Calculated properties

B3LYP-D4/C-PCM with no outer waters predicts that aqueous [Ge(C3H3O4)(OH)3] (tetrahedral, singlet, ligand bound by 1 carboxyl O, protonated at carboxyl O; ligand, in any protonation state: malonate) has a d(Ge–O_carboxyl) of 1.833 Å, a minimum Ge–OH bond distance of 1.757 Å and a Ge–OH bond length (max) of 1.766 Å.